Simulation summary

Compound	Symmetry	Theory	Remark	net magnetic moment μ [μ_B/atom]
rhombohedral Mg2MnReO6	R3, No. 146	r2SCAN	the magnetic order is undecided	0.00
tetragonal Zr2FeCoSb2	I-42d, No. 122	PBE	-	0.17
hexagonal YRh3B2	P6/mmm, No. 191	PBE	-	0.00
SrSeO3	P21/m	r2SCAN+rVV10	-	0.00
triclinic Li8V9O12(AsO4)7	P1, No. 1	r2SCAN+U	the magnetic order is undecided	0.12
monoclinic GdPd3As2	C2/m, No. 12	r2SCAN	the magnetic order is undecided	0.00
orthorhombic TcSiB	Pnma, No. 62	r2SCAN	-	0.00
monoclinic Sr3PtCd5	C2, No. 5	r2SCAN	-	0.00
trigonal Ac4Mn	P-3m1, No. 164	r2SCAN	-	0.67
orthorhombic Sr2ZnAs2	Pmmn, No. 59	PBE	-	0.00
NiMnS2	R-3m	r2SCAN	-	1.25
Ti6BiSb	Pm-3	r2SCAN	-	0.65